Calculated properties

| Compound | Space group | Case | Functional | Remark | Result |
|---|---|---|---|---|---|
| F6 Na1 Rh1 | R-3 | (0001) biaxial strain, ε∥ = +1%, ε⊥ = 0 | r2SCAN | doubtful: the cell may not be fully relaxed | strain energy per atom -0.336 meV atom⁻¹ |
| K2MgI4 | Cmmm | - | r2SCAN | - | speed of sound (shear waves, polycrystal) 1.438 km s⁻¹; elastic Debye temperature θD 132.3 K |
| Fe1 Pt3 | I4/mmm | (001) biaxial strain, ε∥ = +1.5%, ε⊥ = 0 | PBEsol | - | mean nearest-neighbor separation 2.745 Å; minimum first-shell coordination distance d_min of Pt 2.745 Å; maximum first-shell bond length around platinum 2.768 Å |
| In2 S1 Se1 | P-6m2 | (0001) in-plane biaxial strain of -1% | LDA | - | cell volume per atom 26.0 Å³/atom |